Computed values

We ran DFT-PBEsol on Se$_{N}$ in rhombohedral Zr$_{3}$CN [#161] (1 in 6) and found that its lattice constant a is 5.727 Å, its lattice constant c is 16.02 Å, its mean distance from the doped site to its 6 nearest neighbours is 2.537 Å and its change in volume per atom is 3.915 %.
We ran DFT-r2SCAN on β-CrPO4 [Cmcm] (remark: not the ground state; doubtful) and found that its calculated widest gap near the Fermi level is 1.736 eV and its calculated gap between filled and empty levels is 1.736 eV.